First-principles data

slab of Ge(111) whose top-layer atoms are each capped with one H, etch step (*Ge)SiF3 + HF(g) → *GeH + SiF4(g) (HF breaking the last Si-Ge back bond), simulation cell of 1.25 nm² by r2SCAN+rVV10 => Si-F distance at the transition state (a bond that the reaction forms) 1.86 Å, Ge-H distance at the transition state (a bond that the reaction forms) 1.84 Å, fluorine–hydrogen separation in the transition state for the bond that breaks 1.20 angstrom, silicon–germanium separation in the transition state for the bond that breaks 2.65 angstrom, ν_imag(TS) (lower bound) 918 cm^-1